ordered GaTe$_{0.5}$Se$_{0.5}$ [R3m], freestanding sheet, N = 2 layers by HSE06@PBE (remark: doubtful) → electron affinity (EA) 3.62 eV
rock-salt CsCl [Fm-3m], (110) surface, 12.2 Å film by PBEsol → average nearest-neighbour interatomic distance 3.360 Å, slab thickness between the outermost nuclei 9.541 Å, shortest interatomic distance 3.338 Å
wurtzite InN, (11-20) surface plane, 3.5 Å slab by LDA → average nearest-neighbour interatomic distance 2.026 Å, slab thickness between the outermost nuclei 1.790 Å, shortest interatomic distance 2.026 Å
GeSiN$_{2}$O [Cm], Cl$_{O}$ (next to 2 Ge), 1 of 6 replaced by PBE (remark: doubtful) → total magnetic moment per cell 0.185 μB, maximum atom-resolved spin moment 0.022 μB
PbFCl-type BaHCl, (100) surface plane, 4.4 Å slab by PBE+D3 → ionization potential 5.65 eV
LaBO$_{3}$, (010)-cut slab, ~8 Å thick, outermost O replaced by Se by PBEsol → electron affinity (EA) 3.50 eV
PdRh [R-3m], (10-11) surface plane, 4.7 Å slab by PBEsol → average nearest-neighbour interatomic distance 2.594 Å, slab thickness between the outermost nuclei 3.785 Å, shortest interatomic distance 2.552 Å
In$_{3}$AlNSb$_{3}$ [R3m], Al$_{Sb}$[0], biaxially strained by +1.2% in the (0001) plane (ordered-cell indices), supercell of 32 atoms by PBEsol → average displacement of first-nearest-neighbor atoms away from the defect site -0.117 Å, displacement d$_{max}$ of the most displaced host atom 0.517 Å
ordered Sc$_{0.75}$Al$_{0.25}$N [R-3m], Sc$_{Al}$[0], 32-site supercell by PBEsol → computed highest occupied to lowest unoccupied eigenvalue gap 0.026 eV
Ga5As4Sb [Imm2], (100) surface, 8.2 Å film by PBEsol → γ$_{surf}$ 0.64 J/m2
SbAsO$_{4}$ [P2$_{1}$/m] by PBE+D3(BJ) → direction-averaged optical dielectric constant 4.422, isotropically averaged refractive index n(λ → ∞) 2.103
WGeSn [C2/m], (100) surface plane, 8.6 Å slab by PBEsol → average nearest-neighbour interatomic distance 2.735 Å, slab thickness between the outermost nuclei 7.814 Å, shortest interatomic distance 2.641 Å
Al$_{4}$NiRu [R-3m] by PBEsol → unit-cell parameter a 4.028 Å, c-axis lattice parameter 20.13 Å
Cs$_{2}$O [R-3m], (11-20) surface plane, 10.7 Å slab by PBE+D3(BJ) → electron affinity (EA) 1.56 eV; vs observed: Cs2O (R-3m): electron affinity = 0.6 eV (approximate)
alpha-GeSe [Pnma], sheet, 2 layers by rev-vdW-DF2 (remark: doubtful) → cleaving energy 0.47 J/m2
WZrN$_{2}$ [P-6m2], Sn$_{Zr}$, x_Sn = 12.5% by PBEsol → mean density of states in a window of roughly ±0.4 eV centred on E$_{F}$ 0.395 states/eV per atom